First-principles data

SevenNet-l3i5 (machine-learned potential) run on AgCuAlTe3 (space group P1) finished: volume = 30 A^3/atom
HSE06 run on Ba₃OTe₂ (space group P3̄m1) finished: volume = 35 A^3/atom
r2SCAN run on CsBe4P3 (space group P4/mmm), -1% uniaxial strain along [100] finished: volume = 17 A^3/atom
HSE06 run on MgPt (space group P4/mmm) finished: electronic DOS in a window of about ±0.2 eV centered on the Fermi energy = 0.175 states/eV per atom